First-principles data

H_i^0 in Br6MnRbV [P312, No. 149] (27-site supercell) was studied in DFT-LDA, where its density of states within about 0.4 eV of the Fermi level equals 0.435 states/eV per atom, its spin polarisation near the Fermi level equals 99.98 %, its net spin moment of the cell equals 22 μB and its largest spin moment on one atom equals 4.549 μB.
Within r²SCAN, O_i^0 in AlAu3Ba4 [Pmm2, No. 25] (32-site supercell) is found to have a density of states within about 0.4 eV of the Fermi level of 0.714 states/eV per atom.
Within GGA-PBEsol, Ca_Y^0 in CaPd6Y [P-6m2, No. 187] (48-site supercell) is found to have a density of states within about 0.4 eV of the Fermi level of 0.778 states/eV per atom.
Fe3CoNi6 [P21/m] was studied in GGA-PBEsol, where its density of states within about 0.4 eV of the Fermi level equals 0.882 states/eV per atom, its spin polarisation near the Fermi level equals -48.06 %, its shear modulus (Hill average) equals 102.3 GPa, its Young's modulus (Hill average) equals 265.9 GPa, its largest spin moment on one atom equals 2.707 μB and its Poisson's ratio (Hill average) equals 0.299.
Within GGA-PBEsol, Co_Cu (6-fold site) in CaCu4P2 [R-3m, No. 166] (site fraction 1/16) is found to have a density of states within about 0.4 eV of the Fermi level of 0.312 states/eV per atom.
Within HISS, Au5Pd2Zn [Pbam, No. 55] is found to have a density of states within about 0.4 eV of the Fermi level of 0.203 states/eV per atom.
Cu2Sn3Pb [Pn-3m] was studied in HISS (remark: doubtful), where its density of states within about 0.4 eV of the Fermi level equals 0.469 states/eV per atom and its energy of mixing from CuSn2 and CuPb2 in the Fm-3m structure equals 15.99 meV/atom.
Within r²SCAN, Mo_Pt^0 in AlMo6Pt [P-4m2, No. 115] (32-site supercell) is found to have a density of states within about 0.4 eV of the Fermi level of 0.679 states/eV per atom.
Within HISS, v_B^0 in B6NbTa2 [P-31m, No. 162] (27-site supercell) is found to have a density of states within about 0.4 eV of the Fermi level of 0.227 states/eV per atom.
Within HSE, v_Sr^0 in Ag2Ge2LaSr [P-3m1, No. 164] (24-site supercell) is found to have a density of states within about 0.4 eV of the Fermi level of 0.592 states/eV per atom.
Sn_Cu (site 2 of 2) in AsCu3S4 [Pmn21, No. 31] (site fraction 1/12) was studied in rev-vdW-DF2, where its density of states within about 0.4 eV of the Fermi level equals 0.443 states/eV per atom.
Within TASK, BaCaMn2O5 [P4/mmm, No. 123] (remark: not the ground state) is found to have a density of states within about 0.4 eV of the Fermi level of 0.168 states/eV per atom, a spin polarisation near the Fermi level of 100 % and a largest spin moment on one atom of 3.845 μB.
Tl_Ga in Au4GaGe3La2 [P-4m2, No. 115] (site fraction 1/4) was studied in r2SCAN+SOC, where its density of states within about 0.4 eV of the Fermi level equals 0.352 states/eV per atom.
Au_Sn in A15 SnTa3 (site fraction 1/8) was studied in r²SCAN, where its density of states within about 0.4 eV of the Fermi level equals 0.940 states/eV per atom.
Within r²SCAN, Se_Te^0 (next to 1 Ga and 5 In) in GaIn2SeTe2 [I4mm, No. 107] (30-site supercell) is found to have a density of states within about 0.4 eV of the Fermi level of 0.412 states/eV per atom.
Co_Nb^0 in CoCr3Nb2 [R-3m, No. 166] (24-site supercell) was studied in GGA-PBEsol, where its density of states within about 0.4 eV of the Fermi level equals 1.298 states/eV per atom, its spin polarisation near the Fermi level equals -2.51 %, its net spin moment of the cell equals 0.100 μB and its largest spin moment on one atom equals 0.849 μB.
Sc_Pd^0 (site 1 of 5) in NbPd12Sc3 [P4/mmm, No. 123] (32-site supercell) was studied in v2-sregTM, where its density of states within about 0.4 eV of the Fermi level equals 0.390 states/eV per atom.
Within SCAN+rVV10, CdPPd5 [P4/mmm, No. 123] is found to have a density of states within about 0.4 eV of the Fermi level of 0.398 states/eV per atom.
Within TM, Mo2Nb2S3Se5 [Cm, No. 8] is found to have a density of states within about 0.4 eV of the Fermi level of 0.360 states/eV per atom.
Within TASK, GeSi12Sn3 [Cm, No. 8] (remark: doubtful: the average over energy may be far from the value at the Fermi level itself, and can even change the other way) is found to have a density of states within about 0.4 eV of the Fermi level of 0.068 states/eV per atom.
Ag_Cu (site 1 of 4) in Cu4Ni3 [R3m, No. 160] (25% Ag-doped) was studied in r2SCAN+rVV10, where its density of states within about 0.4 eV of the Fermi level equals 0.708 states/eV per atom, its spin polarisation near the Fermi level equals -54.06 %, its net spin moment of the cell equals 1.851 μB and its largest spin moment on one atom equals 0.800 μB.
Within GGA-PBEsol, MoNi14V [Imm2, No. 44] is found to have a density of states within about 0.4 eV of the Fermi level of 1.511 states/eV per atom and an energy of mixing from VNi7 and MoNi7 in the P-6m2 structure of -1.501 meV/atom.
Sn_Se (site 2 of 2) in 4Hb-tantalum diselenide [P63/mmc, No. 194] (site fraction 1/24) was studied in MS-PBEl, where its density of states within about 0.4 eV of the Fermi level equals 0.522 states/eV per atom.
MgSr5Zn2 [Fmmm, No. 69] was studied in r²SCAN, where its density of states within about 0.4 eV of the Fermi level equals 1.066 states/eV per atom.